DFT results

BiPtSe (P213) was studied in r2SCAN meta-GGA, where its G-modulus equals 35.5 GPa, its elastic modulus equals 95.3 GPa, its Poisson ratio (ν) equals 0.34, its theoretical density equals 11.7 g/cm^3, its B equals 101 GPa and its elastic anisotropy index Aᵁ equals 0.09.

Within r2SCAN meta-GGA, Sc5ZrAl3 (P63/mcm) is found to have a G-modulus of 51.8 GPa, an elastic modulus of 127 GPa, a Poisson ratio (ν) of 0.23, a theoretical density of 3.46 g/cm^3, a B of 77.4 GPa and an elastic anisotropy index Aᵁ of 0.17.

Ga4MgMnSe8 (P-4) was studied in r2SCAN+rVV10, where its G-modulus equals 21.8 GPa, its elastic modulus equals 55.5 GPa, its Poisson ratio (ν) equals 0.27, its theoretical density equals 4.72 g/cm^3, its B equals 40.9 GPa and its elastic anisotropy index Aᵁ equals 1.2.

B2H2Mn4O18Si4Sn (P-1) was studied in r2SCAN+U, where its G-modulus equals 50.9 GPa, its elastic modulus equals 134 GPa, its Poisson ratio (ν) equals 0.31, its theoretical density equals 3.71 g/cm^3, its B equals 116 GPa and its elastic anisotropy index Aᵁ equals 0.45.